HSE06 run on BaBO3 (P1, No. 1), P = 3 GPa finished: volume = 15 Å³/atom
LDA run on Li7Sb (P-6m2, No. 187) finished: volume = 18 Å³/atom